DFT results

gas-phase dissociation NbF5(NMe3) → NbF4(NMe3) + F | ωB97M-V//ωB97X-D3(BJ) (remark: not checked against measurements) | BDE at 0 K 5.29 eV
an extra F atom in amorphous W4N, in one cell, at the most stable site, with nearby atoms W 2.12, W 2.17, W 2.28 Å away, without zero-point energy | RPBE on rescaled r²SCAN geometries (remark: not checked against measurements; a cell of the glass isn't fully settled; a learned potential made the glass) | lowest site solution energy per atom referenced to gaseous F$_2$ -1.97 eV
bare Co(0001), Ta atom (bonded to 5 Cl, and to 3 Co of the surface) of intact adsorbed TaCl5, coverage 1.19 per nm² | r²SCAN ΔSCF on r²SCAN+rVV10 geometries (remark: not checked against measurements; about the mean of a spin-split line; less sure for a transition metal in a compound) | E$_B$(Ta 4f7/2) + Φ(adsorbate-free surface) − E$_B$(Ta 4f7/2 of Ta bonded to 5 Cl in gas-phase TaCl$_5$) -4.82 eV | tantalum 4f7/2 chemical shift (initial-state part, relative to tantalum bonded to 5 Cl in TaCl$_5$ vapour, after adding the work function of the surface without adsorbates) -1.29 eV | final-state (FS) term of the Ta 4f7/2 CLS (ref. Ta bound to 5 Cl in TaCl$_5$ gas, adsorbate-free surface WF added) -3.53 eV
Cu (Fm-3m), adsorbed atomic I on the (111) surface, hcp-hollow adsorption of I midway between close-packed steps (type B, triangular microfacet), 3-fold coordinated by terrace Cu, I–I spacing 7.6 Å in the step direction, unreconstructed vicinal (332) with 11.7 Å terraces | GGA-PBEsol | height h above the ideal (unrelaxed) terrace 2.14 angstrom | minimum I-Cu distance 2.62 angstrom
clean GaAs(110) slab, O atom (bonded to 2 H, and to Ga of the surface) of intact adsorbed H2O, adsorbed at an areal density of 0.74/nm² | PBEsol ΔSCF on r²SCAN+rVV10 geometries (remark: not checked against measurements) | E$_B$(O 1s) − E$_B$(O 1s of O bonded to 2 H in gas-phase H$_2$O) -1.49 eV
tetragonal SrTiO$_3$, Cd$_\text{Ti}$, spin magnetic moments of 1 and 0 μB in charge states -1 and -2, respectively | HSE06 (remark: one charge is never the lowest (negative U); depends on the cell's size; may include a distortion of the host itself; such energies were too low in their lab check) | vertical photoluminescence energy for electron capture at charge -1 1.35 eV | vertical photoionisation energy for hole release from charge state -1 2.00 eV
MoI* → Mo* + I* on Si-terminated Mo$_3$Si(110) with 11.8 Si/nm² preadsorbed, in-plane cell area 1.35 nm² | rev-vdW-DF2 (remark: the barrier may be too high, as the path starts above the reactants' lowest state; the surface itself rearranges) | d$_{TS}$(Mo-I), breaking bond 3.63 angstrom | rigid-slab imaginary frequency at the first-order saddle point, given as a positive number 32 cm^-1 | transition-state net Bader charge of the adsorbate -0.15 e | ZPE difference between transition state and initial state -0.01 eV
a-InGaZnO$_4$ (6.9 OH/nm²), band of the rock of CH3 bonded to C (the 2nd highest in wavenumber of 4 such; one mode per cell) at the reacting site before the step O-AlMe(OiPr)* + H2O → O-Al(OH)(OiPr)* + CH4 (earlier: AlMe2(OiPr) monomer binds at O-H and loses Me as CH4), in-plane cell area of 1.2 nm² | GGA-PBEsol (remark: not checked against measurements; one small patch, and a learned potential made the glass) | IR band intensity per simulation cell (electric field along the surface normal) 23 km/mol